diamond cubic Si (Fd-3m), Sc_{i} defect, charge 0, spin 3/2, about Td symmetry, nucleus: Si with 4 Si at 2.32 to 2.45 Å and 1 Sc at 2.51 Å, 2.51 Å from the atom with the most spin, mean of 4 alike by PBEsol on HSE06 geometries (remark: the ground state is unsure; sensitive to the k-mesh; the isotropic part lacks core polarization) -> isotropic HFCC of ²⁹Si -20.3 MHz, ²⁹Si anisotropic hyperfine parameter b (with A∥ = a + 2b) -0.53 MHz
4H-SiC (P63mc), O_{i}-Cl_{C} associate, 4H polytype, charge 0, spin 1/2, on the quasi-cubic site of C, about Cs symmetry, nucleus: Si with 4 C at 1.87 to 1.90 Å and 1 Si at 2.59 Å, 2.59 Å from the atom with the most spin, mean of 2 alike by HSE06 (remark: rough, as it's sensitive to the k-mesh; the isotropic part lacks core polarization) -> isotropic HFCC of ²⁹Si -20.4 MHz, ²⁹Si anisotropic hyperfine parameter b (with A∥ = a + 2b) -1.64 MHz